When MnCoTi2O6 in R3 is calculated with MACE-MPA-0 (machine-learned potential) (remark: not the ground state), the lowest optical phonon frequency at Γ (imaginary shown as negative) is 128.9 1/cm.